Calculated properties

GGA-PBEsol run on Hf5Fe4Pd intermetallic (No. 123), (101) slab, thickness t = 9.1 Å finished: electronic DOS in a window of about ±0.2 eV centered on the Fermi energy = 0.858 states/eV per atom, maximum local spin moment = 1.060 Bohr magnetons
PET-OMAD-S (machine-learned potential) run on HfNb2CN2 (I4mm), (100) surface, 9.4 Å film finished: surface energy per unit area = 2.89 J m-2
r²SCAN run on barium hafnium vanadium oxide BaHfV2O8 (No. 164) finished: calculated max. energy gap near EF = 3.542 eV, calculated gap between the highest occupied and lowest unoccupied levels = 3.542 eV
optB88-vdW run on PtNi2 (Cmcm), (010) surface, 11.0 Å film finished: electronic DOS in a window of about ±0.2 eV centered on the Fermi energy = 1.509 states/eV per atom, maximum local spin moment = 0.758 Bohr magnetons
r²SCAN run on chalcopyrite CuBSe2 (I-42d), P substituting for Cu, 1 in 8 finished: unit-cell parameter a = 5.373 Å, cell parameter along the c axis = 9.592 Å, change in cell volume per atom = 2.299 %
r²SCAN run on In3Ga2As4Sb (R3m), (11-20) surface, 8.5 Å film finished: surface energy per unit area = 0.47 J m-2
r²SCAN run on yttrium copper tungsten oxide YCuW2O8 (No. 13), manganese incorporated on the copper sublattice, 1-in-4 replacement finished: unit-cell parameter a = 5.037 Å, b = 5.752 Å, cell parameter along the c axis = 10.80 Å, average bond length at the dopant site (4 nearest neighbors) = 2.124 Å, change in cell volume per atom = -1.208 %
LDA run on GeSe2 (No. 122), tellurium incorporated on the selenium sublattice, 1-in-32 replacement (remark: doubtful: it includes the strain energy of another functional's geometry) finished: substitutional energy = 0.47 eV